Simulation summary

Crystal  System  Functional  Remark  Result
clean Ru(0001) surface  reaction Ni(dmap)2 → Ni(dmap)* + dmap* (Ni(dmap)2 = bis(1-dimethylamino-2-propoxo)nickel), slab cell with a surface area of 1.57 nm²  r²SCAN+rVV10  not checked against measurements  ΔE_r for forming the adsorbed products from the non-interacting reactants, with the surface annealed -3.99 eV
bare TaN(100), cubic phase, distorted  reaction aniline → NHPh* + H* (by N-H scission, on the surface's metal atoms), 1.54 nm² surface unit cell, gas-phase pressure of 10 Pa  transition-state theory on r²SCAN+rVV10  this method missed its lab check on sticking probabilities; a structure isn't fully relaxed; assumes that the H is carried off; the ideal slab's distortion is peculiar to this cell; with estimated vibrations  log10 of the site-normalised net rate (s⁻¹) at 150 °C, parallel reactions not considered -3.3; log10 of the site-normalised net rate (s⁻¹) at 250 °C, parallel reactions not considered 0.0; log10 of the site-normalised net rate (s⁻¹) at 350 °C, parallel reactions not considered 2.3; log10 of the site-normalised net rate (s⁻¹) at 450 °C, parallel reactions not considered 3.8
amorphous Si3N4 with 4.3 NH2 and 4.3 NH per nm²  tricarbonyl(trimethylenemethane)ruthenium adsorbed on a full inhibitor layer of octylphosphonic acid (bound by OctPO3H2 + NH2* → PC8H18O3* + NH3; 4.3 per nm²), less one molecule per cell,, 1.16 nm² cell  rev-vdW-DF2//r²SCAN+rVV10  not checked against measurements; energies may be too low, as the slab itself rearranged; one patch of a glass that a learned potential made; the reference layer relaxed to a lower form; the slab has a lower form  E_ads of the molecule (negative = bound) -0.63 eV
bare TiN(100)  reaction [CH2O3S]H* + RuO4 → [CH2O3S]ORuO2(OH)* at a full inhibitor layer of methanesulfonic acid (bound by MeSO3H → CH3SO3* + ½ H2; 5.6 per nm²), 1.78 nm² cell, gas at 10 Pa  transition-state theory on optB88-vdW//r²SCAN+rVV10  not checked against measurements; an unconfirmed saddle; its electronic state is in doubt; the adsorbed precursor is ionized, so this holds only at about one per cell; with estimated vibrations  Arrhenius E_a of the reaction from the adsorbed state at 250 °C 1.60 eV; log10[k(250 °C)/s⁻¹] for the adsorbed precursor state reacting -4.6
bare W(110)  reaction MoCl5 → MoCl4* + Cl* at a full inhibitor layer of (3-aminopropyl)triethoxysilane (bound by APTES → SiC7H18NO2* + C2H5O*; 1.3 per nm²), 1.48 nm² cell, gas at 10 Pa  transition-state theory on rev-vdW-DF2//r²SCAN+rVV10  not checked against measurements; from a constrained structure, not a true saddle; the reference layer relaxed to a lower form; with estimated vibrations  decadic logarithm of the reaction probability per incident molecule at 400 °C 0.0
Si(100)-2×1:H, with a single H on every dimer atom  reaction Si-H* + SnCl4 → Si-SnCl3* + HCl, slab cell with a surface area of 1.18 nm²  r²SCAN+rVV10  this method missed its lab check on barriers; an approximate top, which may be no true saddle  E_a from the adsorbed state 1.16 eV; transition-state energy relative to the separated reactants 0.78 eV
clean Mo(110) surface  MoF6 adsorbed on a full inhibitor layer of butanethiol (bound by BuSH → C4H9S* + ½ H2; 5.9 per nm²), less one molecule per cell,, slab cell with a surface area of 1.54 nm²  transition-state theory on r²SCAN+rVV10  not checked against measurements; with estimated vibrations  Arrhenius E_des for intact molecular desorption at 400 °C 2.36 eV; log10 of the pre-exponential for desorption of the adsorbed molecule without reaction, in s⁻¹, at 400 °C 16.2; log10 of the rate constant for non-dissociative desorption in s⁻¹ at 250 °C -6.6; log10 of the rate constant for non-dissociative desorption in s⁻¹ at 400 °C -1.4; log10 of the rate constant for non-dissociative desorption in s⁻¹ at 550 °C 1.8
amorphous HfO2 (6.7 OH/nm²) after the reaction Ru(dmbd)(CO)3 → Ru(dmbd)(CO)2* + CO  reaction Ru(dmbd)(CO)2* + H2 → Ru(dmbd)(CO)2(H2) (which leaves the surface), slab cell with a surface area of 1.19 nm²  HSE06-D3(BJ)//r²SCAN+rVV10  not checked against measurements; one patch of a glass that a learned potential made; the precursor's own reaction is doubtful  E_a from the adsorbed state 0.68 eV; transition-state energy relative to the separated reactants 0.55 eV; reaction energy from the separated reactants to the adsorbed products -0.05 eV; desorption energy of the gaseous by-product 0.97 eV